Simulation summary

According to r²SCAN, Ag8Au3 in C2/m has a shear modulus μ of 30.2 GPa, a Young modulus of 83.3 GPa, a Poisson's ratio of 0.38, a theoretical density of 12.7 g/cm3, a B of 116 GPa and a universal anisotropy index A^U of 1.1.
At the r2SCAN+U level, ZnMn3O7 in R-3 shows a shear modulus μ of 51.4 GPa, a Young modulus of 134 GPa, a Poisson's ratio of 0.31, a theoretical density of 4.83 g/cm3, a B of 98.5 GPa and a universal anisotropy index A^U of 6.3.
According to r²SCAN, ScZr2TiBi2 in I4mm has a shear modulus μ of 24.9 GPa, a Young modulus of 67.0 GPa, a Poisson's ratio of 0.35, a theoretical density of 8.07 g/cm3, a B of 70.5 GPa and a universal anisotropy index A^U of 1.7.
According to r2SCAN+rVV10, Bi5La8Sn in I-4 has a shear modulus μ of 27.6 GPa, a Young modulus of 70.5 GPa, a Poisson's ratio of 0.28, a theoretical density of 7.91 g/cm3, a B of 53.2 GPa and a universal anisotropy index A^U of 0.33.